* O-vacancy defect in amorphous InGaZnO4, sample #2 (168 atoms), Fermi level at the CBM, relative to ½O2: r²SCAN (remark: a learned potential made the glass; not checked against measurements) formation energy of the most stable site plus percolation barrier for migration, charge +2 3.07 eV
* O-vacancy defect in a-In-Ga-Zn-O of metal composition In:Ga:Zn = 1:2:1 (atomic), sample average, EF set to the CBM, μ = ½E(O2): DD-PBE0 (remark: a learned potential made the glass; not checked against measurements) formation energy of the most stable site plus percolation barrier for migration, charge +2 4.91 eV
* an O vacancy in amorphous In-Ga-Zn oxide (In:Ga:Zn = 1:3:6), mean over samples, Fermi level at the conduction band minimum, against ½O2: HISS (remark: a learned potential made the glass; not checked against measurements) formation energy of the most stable site plus percolation barrier for migration, charge +2 5.24 eV
* an O vacancy in amorphous In-Ga-Zn oxide (In:Ga:Zn = 1:3:2), 168-atom sample no. 2, Fermi level at the conduction band minimum, against ½O2: r²SCAN (remark: a learned potential made the glass; not checked against measurements) formation energy of the most stable site plus percolation barrier for migration, charge +2 4.18 eV
* H_i in a-In-Ga-Zn-O (In:Ga:Zn = 5:1:3), sample #5 (168 atoms), Fermi level at the CBM, relative to ½H2: r²SCAN (remark: a learned potential made the glass; the activation energy is too high, to judge by measurements) formation energy of the most stable site plus percolation barrier for migration, charge +1 -0.12 eV
* O-vacancy defect in a-In-Ga-Zn-O of metal composition In:Ga:Zn = 1:4:1 (atomic), sample #3 (174 atoms), Fermi level at the CBM, relative to ½O2: HISS (remark: a learned potential made the glass; not checked against measurements) formation energy of the most stable site plus percolation barrier for migration, charge +2 5.49 eV
* H_i in a-In-Ga-Zn-O (In:Ga:Zn = 5:1:6), sample #7 (162 atoms), Fermi level at the CBM, relative to ½H2: DD-PBE0 (remark: a learned potential made the glass; the activation energy is too high, to judge by measurements) formation energy of the most stable site plus percolation barrier for migration, charge +1 0.23 eV
* oxygen vacancy in amorphous gallium–zinc oxide (Ga:Zn atomic ratio 1:2), sample #3 (156 atoms), Fermi level at the CBM, relative to ½O2: HSE06 (relaxed in HSE06) (remark: a learned potential made the glass; not checked against measurements; corrected for the glass's own relaxation) formation energy of the most stable site plus percolation barrier for migration, charge +2 4.67 eV
* oxygen vacancy in amorphous indium–gallium oxide (In:Ga atomic ratio 2:1), sample #1 (180 atoms), Fermi level at the CBM, relative to ½O2: HISS (remark: a learned potential made the glass; not checked against measurements) formation energy of the most stable site plus percolation barrier for migration, charge +2 3.60 eV
* an O vacancy in amorphous In-Ga oxide (In:Ga = 1:5), 180-atom sample no. 3, Fermi level at the conduction band minimum, against ½O2: HISS (remark: a learned potential made the glass; not checked against measurements; corrected for the glass's own relaxation) formation energy of the most stable site plus percolation barrier for migration, charge +2 5.52 eV
* H_i in a-Ga-Zn-O (Ga:Zn = 1:1), sample #5 (162 atoms), Fermi level at the CBM, relative to ½H2: DD-PBE0 (remark: a learned potential made the glass; the activation energy is too high, to judge by measurements) formation energy of the most stable site plus percolation barrier for migration, charge +1 1.42 eV
* H_i in a-In-Ga-O (In:Ga = 1:2), sample #8 (180 atoms), Fermi level at the CBM, relative to ½H2: HISS (remark: a learned potential made the glass; the activation energy is too high, to judge by measurements; the highest saddle's energy is only estimated) formation energy of the most stable site plus percolation barrier for migration, charge +1 1.11 eV
* an O vacancy in amorphous In-Ga-Zn oxide (In:Ga:Zn = 2:1:2), 161-atom sample no. 2, Fermi level at the conduction band minimum, against ½O2: r²SCAN (remark: a learned potential made the glass; not checked against measurements) formation energy of the most stable site plus percolation barrier for migration, charge +2 2.92 eV
* H_i in a-In-Ga-Zn-O (In:Ga:Zn = 1:1:2), sample #1 (162 atoms), Fermi level at the CBM, relative to ½H2: HSE06 (relaxed in HSE06) (remark: a learned potential made the glass; the activation energy is too high, to judge by measurements) formation energy of the most stable site plus percolation barrier for migration, charge +1 0.36 eV
* oxygen vacancy in amorphous indium–zinc oxide (In:Zn atomic ratio 2:1), sample #3 (168 atoms), Fermi level at the CBM, relative to ½O2: HSE06 (relaxed in HSE06) (remark: a learned potential made the glass; not checked against measurements; corrected for the glass's own relaxation; a lower path may be missing) formation energy of the most stable site plus percolation barrier for migration, charge +2 2.45 eV
* H_i in a-In-Ga-Zn-O (In:Ga:Zn = 2:1:1), sample #2 (171 atoms), Fermi level at the CBM, relative to ½H2: HISS (remark: a learned potential made the glass; the activation energy is too high, to judge by measurements) formation energy of the most stable site plus percolation barrier for migration, charge +1 0.49 eV
* H_i in amorphous Ga2O3, sample #4 (180 atoms), Fermi level at the CBM, relative to ½H2: DD-PBE0 (remark: a learned potential made the glass; the activation energy is too high, to judge by measurements) formation energy of the most stable site plus percolation barrier for migration, charge +1 1.76 eV
* an O vacancy in amorphous Ga-Zn oxide (Ga:Zn = 1:5), 150-atom sample no. 3, Fermi level at the conduction band minimum, against ½O2: DD-PBE0 (remark: a learned potential made the glass; not checked against measurements) formation energy of the most stable site plus percolation barrier for migration, charge +2 5.71 eV
* O-vacancy defect in a-In-Ga-Zn-O of metal composition In:Ga:Zn = 3:1:2 (atomic), sample #6 (168 atoms), Fermi level at the CBM, relative to ½O2: HSE06 (relaxed in HSE06) (remark: a learned potential made the glass; not checked against measurements; corrected for the glass's own relaxation; a lower path may be missing) formation energy of the most stable site plus percolation barrier for migration, charge +2 3.10 eV
* H_i in a-In-Zn-O (In:Zn = 1:2), sample #4 (156 atoms), Fermi level at the CBM, relative to ½H2: HSE06 (remark: a learned potential made the glass; the activation energy is too high, to judge by measurements) formation energy of the most stable site plus percolation barrier for migration, charge +1 -0.09 eV
* H_i in a-In-Zn-O (In:Zn = 1:5), sample #5 (150 atoms), Fermi level at the CBM, relative to ½H2: r²SCAN (remark: a learned potential made the glass; the activation energy is too high, to judge by measurements) formation energy of the most stable site plus percolation barrier for migration, charge +1 0.00 eV
* oxygen vacancy in amorphous indium–zinc oxide (In:Zn atomic ratio 5:1), sample #3 (174 atoms), Fermi level at the CBM, relative to ½O2: HSE06 (relaxed in HSE06) (remark: a learned potential made the glass; not checked against measurements; corrected for the glass's own relaxation) formation energy of the most stable site plus percolation barrier for migration, charge +2 2.40 eV
* interstitial H in amorphous In2O3, 180-atom sample no. 5, Fermi level at the conduction band minimum, against ½H2: HISS (remark: a learned potential made the glass; the activation energy is too high, to judge by measurements) formation energy of the most stable site plus percolation barrier for migration, charge +1 0.07 eV
* oxygen vacancy in amorphous gallium–zinc oxide (Ga:Zn atomic ratio 2:1), sample #7 (168 atoms), Fermi level at the CBM, relative to ½O2: DD-PBE0 (remark: a learned potential made the glass; not checked against measurements; corrected for the glass's own relaxation) formation energy of the most stable site plus percolation barrier for migration, charge +2 5.91 eV